- wurtzite gallium monophosphide(11-20) surface, 11.5 Å thick film: GGA-PBEsol VBM depth below vacuum 5.39 eV [expt.: GaP (F-43m): ionisation energy 6.01 eV]
- Ni3CuSn2 in P-6m2, (11-20) surface, 6.5 Å film: SevenNet-0 (machine-learned potential) surface energy σ 0.63 J/m^2
- PtCuSn2(010) surface in Pnnm, #58, 14.3 Å thick film: GGA-PBE electronic DOS in a window of about ±0.2 eV centered on the Fermi energy 0.514 states/eV per atom
- PtCu3 in Pm-3m, (111) surface, 4.3 Å film: WC (remark: doubtful: it includes the strain energy of another functional's geometry) surface energy σ 1.88 J/m^2
- hexagonal-diamond germanium, +1.2% biaxial strain in the (0001) plane: LDA computed occupied-unoccupied gap 0.000 eV
- Cd2SeTe in P3m1, #156, neutral selenium-on-tellurium antisite, 36-atom cell, chemical potentials of the pure elements: GGA-PBE defect formation energy -0.38 eV
- bulk Janus 3R-MoSSe, nanosheet, 2-layer: PBE+D3(BJ) (remark: doubtful) VBM depth below vacuum 5.78 eV
- YLuO3(11-20) surface in P63/mmc, #194, 3.6 Å thick film: GGA-PBEsol CBM depth below vacuum 2.09 eV
- GeSb2S4, nanosheet: rev-vdW-DF2 unit cell dimension a 3.841 Å, separation of the outermost nuclei along the surface normal 10.06 Å
- SiGe2N4 in P21/m: GGA-PBEsol computed lowest direct bandgap 2.924 eV
- wurtzite AlAs in P63mc, neutral As vacancy, 36-atom cell: LDA (remark: doubtful) total spin magnetic moment of the cell 0.244 Bohr magnetons, largest on-site spin moment 0.012 Bohr magnetons
- ilmenite magnesium titanium trioxide(0001) surface, 18.5 Å thick film: r²SCAN surface energy σ 1.21 J/m^2
- TiTa2NbC4 in R3m, #160: PET-OMAD-S (machine-learned potential) lowest zone-center optical phonon frequency (negative if imaginary) 92.11 1/cm
- TaWS4, nanosheet: revPBE workfunction 5.73 eV
- ZnO, (10-10) film, about 14 Å thick: HSE06@PBE CBM depth below vacuum 4.86 eV
- In3AlN3P in Pm, #6, neutral nitrogen vacancy defect (site 1 of 3), 32-atom supercell: GGA-PBEsol computed occupied-unoccupied gap 0.000 eV, computed widest band gap in the vicinity of the Fermi level 0.280 eV